When an N dangling bond (backed by two Si) near the interface of nitrided SiO2 on Si0.75Ge0.25(110) strained to Si (Si0.75Ge0.25 side of interface 2, d = 0.2 Å) is calculated with HISS (remark: one site in one model; shallow levels aren't counted; the defect moves or rebonds away from this site), the stable charge with the Fermi level at the VBM of Si0.75Ge0.25 is 1 e and the stable charge with the Fermi level at the CBM of Si0.75Ge0.25 is 0.00 e.